Calculated properties

We ran r²SCAN on monoclinic SnPt<sub>6</sub>Y<sub>2</sub> (C2/m, monoclinic) and found that its mean Y Bader volume is 14.6 Å^3, its mean Pt Bader volume is 20.9 Å^3 and its mean Sn Bader volume is 15.4 Å^3.
When orthorhombic TaK<sub>2</sub>F<sub>7</sub> (Pnma, orthorhombic) is calculated with r²SCAN, the r2SCAN-calculated gap in the absence of spin-orbit effects is 6.41 eV.
When rhombohedral Nb<sub>2</sub>O<sub>3</sub>F<sub>3</sub> (R-3m, rhombohedral) is calculated with r²SCAN, the principal EFG component V<sub>zz</sub> at the Nb site is 2.19 ×10²¹ V/m², the Nb quadrupolar asymmetry parameter η<sub>Q</sub> is 0.00, the magnitude of the Nb quadrupole coupling constant is 17.0 MHz, the highest Nb NQR frequency is 2.83 MHz, the principal EFG component V<sub>zz</sub> at the O site is 1.34 ×10²¹ V/m² and the O quadrupolar asymmetry parameter η<sub>Q</sub> is 0.15.
We ran r²SCAN on monoclinic RhNiAs<sub>4</sub> (P2<sub>1</sub>/c, monoclinic) and found that its CIELAB lightness L* is 80, its a* coordinate in CIELAB color space is 0.00, its b* is -1 and its C*<sub>ab</sub> is 1.
We ran r²SCAN on LaCo2Zn (R3m) and found that its imaginary dielectric function ε<sub>2</sub> (interband only) at 0.5 eV is 38, its imaginary dielectric function ε<sub>2</sub> (interband only) at 0.75 eV is 34, its imaginary dielectric function ε<sub>2</sub> (interband only) at 1 eV is 34, its imaginary dielectric function ε<sub>2</sub> (interband only) at 1.25 eV is 28, its imaginary dielectric function ε<sub>2</sub> (interband only) at 1.5 eV is 25 and its imaginary dielectric function ε<sub>2</sub> (interband only) at 2 eV is 21.
We ran r2SCAN+rVV10 on orthorhombic MnBa<sub>2</sub>As<sub>2</sub> (Ibam, orthorhombic) and found that its C<sub>44</sub> is 14.7 GPa, its C<sub>55</sub> is 22.5 GPa and its C<sub>66</sub> is 16.7 GPa.
We ran HSE06 on monoclinic AsOBr (C2, monoclinic) and found that its theoretical band gap is 3.62 eV.
We ran r2SCAN+rVV10 on orthorhombic HfBa<sub>2</sub>As<sub>3</sub> (Cmcm, orthorhombic) and found that its real relative permittivity (n² − k²) at 633 nm is 9.1 and its imaginary part of the relative permittivity at 633 nm is 6.3.
When the 119Sn Mössbauer parameters of tetragonal Sn<sub>3</sub>InRh<sub>4</sub>La<sub>2</sub> (P-4m2, tetragonal) is calculated with r²SCAN, the mean IS (vs. CaSnO<sub>3</sub> or SnO<sub>2</sub>) is 1.66 mm/s.
We ran r²SCAN on monoclinic Mn<sub>5</sub>KSe<sub>8</sub> (C2/m, monoclinic) and found that its ρλ along the worst axis is 64.9 ×10⁻¹⁶ Ω m² and its transport spin polarization is 100 %.
When cubic BiHgSrRb (F-43m, cubic) is calculated with r2SCAN+rVV10, the electron DOS mass m<sub>de</sub> is 1.5 m_0, the effective conduction band density of states (300 K) is 4.6e+19 per cm³, the energy separation to the next conduction band is 0.96 eV, the hole effective mass m<sub>p</sub>* is 0.42 m_0, the density-of-states mass m<sub>d</sub>* for holes is 2.5 m_0 and the hole effective density of states (Nv) at room temperature is 1e+20 per cm³.
When trigonal BiAu<sub>2</sub>Pd<sub>3</sub> (P-3m1, trigonal) is calculated with r²SCAN, the Pd 4d partial density of states at the Fermi level per eV per Pd atom is 0.33, the Au 5d partial density of states at the Fermi level per eV per Au atom is 0.12, the Bi 6s partial density of states at the Fermi level per eV per Bi atom is 0.091 and the Bi 6p partial density of states at the Fermi level per eV per Bi atom is 0.50.